Computed values

Chevrel phase Mo$_6$CaSe$_8$ was studied in GFN1-xTB (tight binding), where its density of states within about 0.4 eV of the Fermi energy equals 0.718 states/eV per atom.